Computed values

With PBEsol, we obtain for ordered Sr0.2Ca0.8S [R-3m, No. 166] a directional harmonic mean hole mass ⟨1/m_h*⟩⁻¹ of 0.477 m_0. Calculations on an isolated sheet of ZrSn3S8 with rSCAN yield a directional harmonic mean hole mass ⟨1/m_h*⟩⁻¹ of 0.392 m_0. Calculations on ZnAg6Cl8 [Fm-3m, No. 225] with GFN1-xTB (tight binding) (remark: doubtful) yield a directional harmonic mean hole mass ⟨1/m_h*⟩⁻¹ of 0.994 m_0. Calculations on Mg3CdZn2Te6 [Pm, No. 6] with PBE yield a directional harmonic mean hole mass ⟨1/m_h*⟩⁻¹ of 0.276 m_0.